Simulation summary

r2SCANh run on orthorhombic barium titanate, (100)-plane biaxial strain: +2% finished: calculated band gap = 3.61 eV; vs measured: BaTiO3 (P4mm): band gap = 3.1 eV (undoped, approximate)
PET-OMAD-S (machine-learned potential) run on NbTi₅ (Pmm2, No. 25), (001)-plane biaxial strain: -1% finished: volume = 16.5 Å³/atom
DFT-HSE06 run on TiSiO4 (P2), -2.4% uniaxial strain along [010] finished: calculated smallest direct gap = 5.364 eV
SevenNet-0 (machine-learned potential) run on Fe₂Mn (P3̄m1, No. 164), (101̄0)-plane biaxial strain: +1.5% finished: energy relative to the unstrained cell = 2.153 meV/atom, mean in-plane stress, positive in tension = 2.214 GPa
DFT-PBEsol run on Zr3Nb3SnSb (R3) finished: formation energy = -0.31 eV/atom
PET-MAD-S 1.6 (machine-learned potential) run on ZrTiGe2 (Amm2), +2% biaxial strain in the (001) plane finished: volume = 17.9 Å³/atom
PET-OMAD-S (machine-learned potential) run on ZrTaSi2 (Pmm2) (remark: doubtful: it relaxed to a cell whose proportions differ from the given one's by over 8%) finished: shear modulus (Hill average) = 67.13 GPa, Young's modulus (Hill average) = 174.0 GPa, Poisson's ratio (Hill average) = 0.296, longitudinal speed of sound in a polycrystal = 5.348 km/s, transverse speed of sound in a polycrystal = 2.878 km/s, elastic Debye temperature = 373.4 K
DFT-HSE06 run on scandium aluminate (P6₃/mmc, No. 194) finished: calculated smallest direct gap = 6.300 eV
DFT-PBE run on ordered Na₀.₅K₀.₅Ta₀.₅Nb₀.₅O₃ (R3, No. 146) finished: mean electron effective mass = 3.64 m_e
SevenNet-l3i5 (machine-learned potential) run on Mg2Hg2S3Se (P3m1) (remark: without LO-TO splitting) finished: highest zone-center phonon frequency = 329 cm-1
MACE-MPA-0 (machine-learned potential) run on B2 InPd finished: volume = 17.8 Å³/atom
MACE-MPA-0 (machine-learned potential) run on MgBaSe₂ (R3̄m, No. 166) finished: elastic constant C44 = 24.99 GPa